First-principles data

compound & space group & system & method & density of states within about 0.4 eV of the Fermi level [states/eV per atom] \\
\hline
hexagonal Zr$_5$Al$_3$N & P6$_3$/mcm & point defect C$_{\mathrm{N}}$, 1 in 4 & r2SCAN & 0.662 \\